First-principles data

When the gas-phase reaction Sc(hmds)3 → Sc(hmds)2 + hmds (hmds: bis(trimethylsilyl)amido) is calculated with r2SCAN-D4//PBE0-D3(BJ) (remark: not checked against measurements), the bond dissociation enthalpy at 298 K is 442.3 kJ/mol. We ran PBEsol on HSE06 geometries on a complex of an O vacancy defect and a F-on-O substitution (VO–FO) in monoclinic ZrO2 (space group P21/c, no. 14) (charge 0, spin 1/2, on the O site with 4 Zr at a mean 2.21 Å and the O site with 3 Zr at a mean 2.09 Å, about C1 symmetry, nucleus: Zr with 6 O at 2.09 to 2.26 Å, 3.34 Å from the atom with the most spin) (remark: hardly checked against measurements for such a metal; much of the isotropic part may be the PAW potential's error; the isotropic part is numerically unsure by about 3 MHz; the orbital term is left out, and may be large; the isotropic part lacks core polarization) and found that its isotropic ⁹¹Zr hyperfine coupling a is 16.4 MHz. We ran r2SCAN on an O atom (bonded to 2 Ga and 1 Zn; 2.55 Å from the defect) at an O vacancy holding one H (charge +1; as H on metal; the missing O was bonded to 2 In and 1 Ga; nearest metals Ga at 1.7 Å, In at 2.2 Å, In at 2.3 Å, Zn at 2.7 Å and Zn at 3.5 Å) in amorphous In-Ga-Zn oxide (In:Ga:Zn = 4:2:3) (remark: such values missed their lab check; a learned potential made the glass) and found that its quadrupole coupling C_Q of ¹⁷O is 3.61 MHz and its field-gradient asymmetry η is 0.39. We ran CCSD(T)//PBE0-D3(BJ) on the gas-phase reaction Ga(dmp) → Ga + dmp (dmp: 3-dimethylaminopropyl) (remark: not checked against measurements) and found that its bond dissociation enthalpy at 298 K is 292.5 kJ/mol. We ran HSE06 on F on O's site in amorphous In-Ga-Zn oxide (In:Ga:Zn = 1:3:2) (at an O site originally bonded to Ga at 1.85 Å, Ga at 1.87 Å, Ga at 1.89 Å) (remark: a learned potential made the glass; not checked against measurements; one site in one model; the ion has left its site, so it's more like an interstitial near a neutral vacancy) and found that its transition level below conduction band (+1/-1) is 0.02 eV. When Al(N(CH3)2)(CH3) adsorbed on Mo(110) is calculated with rev-vdW-DF2, the net Bader charge on the adsorbate is 0.06 e, the work function change on adsorption (one adsorbate per 1.12 nm²) is -0.54 eV and the highest harmonic wavenumber of the adsorbate is 3025 cm-1. We ran rev-vdW-DF2//r2SCAN+rVV10 on the removal of one surface atom as TiCl4(g) on initially bare TiN(111), ending in Ti, after replacing 3.2 N per nm² by 3 Cl each (0.93 nm² cell) (remark: not checked against measurements; an upper bound; r2SCAN+rVV10's magnetism here may be an artefact) and found that its removal energy (at the easiest site found, with any ligands taken from the surface) is 7.67 eV. When a B-on-O substitution (BO) in Hf1 O2 (space group P42/nmc, no. 137) (with the pure elements as reservoirs) is calculated with rev-vdW-DF2 with HSE06 band edges (remark: an unsure finite-size correction; not checked against measurements), the formation energy with Fermi level in mid gap is 2.21 eV and the most stable charge with Fermi level in mid gap is 5 e. We ran RPBE on Si at the Ir(111)/β-Si3N4(0001) coincidence interface (one solute atom per 1.60 nm², matched at 25:3 surface cells, rotated by 30°, Si3N4 strained by 3.2% and 3.2%) (remark: not checked against measurements; an idealized interface, with no sites tried inside the Si3N4) and found that its segregation energy from a substitutional site in bulk Ir (negative if bound) (most stable site) is -1.07 eV. When solid Ti(C10H21N3)(C5H5)2 (C10H21N3 has SMILES CC(C)N=C([N-]C(C)C)[N-]C(C)C) (molecular crystal, space group P21/c, 4 formula units per primitive cell) is calculated with r2SCAN-D4//rev-vdW-DF2 (remark: the same calculation in rev-vdW-DF2 missed its lab check on differences between like compounds; the crystal's bond lengths may be wrong, to judge by measurements), the static sublimation energy (no vibrations) is 110.4 kJ/mol, the sublimation enthalpy at 298 K (estimated as the static energy minus 2RT) is 105.4 kJ/mol and the D4 dispersion part of the static sublimation energy is 76.1 kJ/mol. When the cleavage of the Al–N bond by NH3 in water for the Al(OH)2(H2O)-NHAl(OH)2(H2O) cluster model of AlN (3 further explicit waters, etchant at 1 mol/L, a path on which the metal first binds the new group) is calculated with r2SCAN-D4/SMD//B3LYP-D4 (remark: this method missed its lab check; the change with temperature is unreliable; the metal has fewer neighbors than in many solids, so may react far more easily than its film; the metal may hold too few waters; ωB97M-V's barriers on metals are below measured ones; forms with a further bridge, which can be much lower, were left out), the log10 of the Eyring rate per bond in s⁻¹ (80 °C, 1 mol/L of etchant) is 3.4. When the gas-phase dissociation Zr(MeCp)Me → ZrMe + MeCp is calculated with B2GP-PLYP-D3(BJ)//ωB97X-D3(BJ) (remark: not checked against measurements; a ground state's spin is unsure; spin-contaminated), the bond dissociation energy at 0 K is 4.71 eV. We ran CCSD(T)//ωB97X-D3(BJ) on the IrO2 + I⁻ channel of DEA to gaseous IrO2I (remark: not checked against measurements; some of this molecule's thresholds have a large triples correction) and found that its thermochemical threshold energy at 0 K is -0.38 eV. We ran r2SCAN on cleavage along a (111) plane decorated with H interstitials in C (space group Fd-3m, no. 227) (18.24 H per nm² or 1 per primitive cell of the plane, neutral cell, cut between atomic planes 1.54 Å apart) (remark: not checked against measurements; the electronic state may change as the cut opens; the guests by themselves already part the crystal) and found that its peak traction (in rigid separation) is 0.95 GPa and its relative change in the peak traction (from the pure crystal's) is -99.1 %. When the gas-phase reaction Ru(EtCp)Me(CO)2 + NH3 → RuMe(NH2)(CO)2 + EtCpH is calculated with transition-state theory on ωB97M(2)//PBE0-D3(BJ) (remark: not checked against measurements; the saddle lies below the separated products; the barrier from the reactants' complex may be much higher), the log10 of the rate per molecule in s⁻¹ under 100 Pa of the co-reactant (200 °C) is -17.5, the log10 of the rate per molecule in s⁻¹ under 100 Pa of the co-reactant (300 °C) is -14.1 and the log10 of the rate per molecule in s⁻¹ under 100 Pa of the co-reactant (400 °C) is -11.7. We ran HSE06 on r2SCAN geometries on an In atom (bonded to 5 O at 2.09 to 2.35 Å) in a-InGaZnO (In:Ga:Zn = 3:2:1) (defect-free, quenched sample 2) (remark: such values missed their lab check, which had only other elements; a learned potential made the glass) and found that its quadrupole coupling C_Q of ¹¹⁵In is 86 MHz.